Simulation summary

HSE06@PBE run on W4S5Se3 (space group Cm), Cm configuration, 50% heteroatomic pairs finished: theoretical direct gap E_g,dir = 1.875 eV